formula, symmetry, case, theory, remark, result
SrCuAs, I41md, "neutral Cu vacancy, 54-atom cell", DFT-HSE06, doubtful, calculated largest energy gap near the Fermi level 0.641 eV; calculated gap between the highest occupied and lowest unoccupied levels 0.000 eV
monoclinic BaSb2P, C2/m, "neutral Sb-on-P antisite, 32-atom simulation cell", DFT-HSE06, -, calculated largest energy gap near the Fermi level 0.327 eV; calculated gap between the highest occupied and lowest unoccupied levels 0.327 eV
hexagonal Bi2Si3O9, P6_3/m, "Li replacing Bi, 1 out of 4", PBEsol+U, -, calculated largest energy gap near the Fermi level 2.596 eV; calculated gap between the highest occupied and lowest unoccupied levels 0.803 eV
fergusonite lutetium tantalate, C2/c, "P replacing O (4-fold site), x_P = 6.25%", DFT-HSE06, -, calculated largest energy gap near the Fermi level 1.702 eV; calculated gap between the highest occupied and lowest unoccupied levels 1.632 eV; net spin magnetic moment per cell 1 μB; largest local magnetic moment (spin contribution) 0.481 μB
orthorhombic CdIn5Al6N12, Pmm2, well-separated dopants, DFT-PBEsol, -, calculated largest energy gap near the Fermi level 0.690 eV; calculated gap between the highest occupied and lowest unoccupied levels 0.000 eV
monoclinic LiInW2O8 (lithium indium tungstate), C2/c, "neutral O-site vacancy (site 2 of 4), 48-atom simulation cell", DFT-HSE06, -, calculated largest energy gap near the Fermi level 2.913 eV; calculated gap between the highest occupied and lowest unoccupied levels 2.913 eV
Cs2Li4AsSb, Pmm2, "Zn substituting for Li (next to 1 As, 3 Li and 2 Sb), 1 in 16", RS-DDH, doubtful, calculated largest energy gap near the Fermi level 0.649 eV
tetragonal YAlN2, P-4m2, -, DFT-PBEsol, -, calculated largest energy gap near the Fermi level 0.776 eV; calculated gap between the highest occupied and lowest unoccupied levels 0.776 eV